Calculated properties

[r2SCAN] Hf-Mn-Co compound Hf2MnCo3 (space group R-3m): density of electronic states g(E) within roughly 0.4 eV on either side of the Fermi level = 0.763 states/eV per atom, degree of spin polarisation around E_F = -31.82 %, largest local magnetic moment (spin contribution) = 2.842 μ_B
[r2SCAN] Pd4Cu3In2 (space group C2/m), (001) surface, 15.9 Å film: work function = 4.39 eV
[PBEsol] Cd5SSe4 (space group I-4m2): formation enthalpy = -0.58 eV atom⁻¹
[B3PW91] Mg6CrWN8 (space group Cm) (remark: doubtful: it includes the strain energy of another functional's geometry): energy relative to the composition-weighted average of Mg3CrN4 and Mg3WN4 in their C2/m forms = 9.325 meV per atom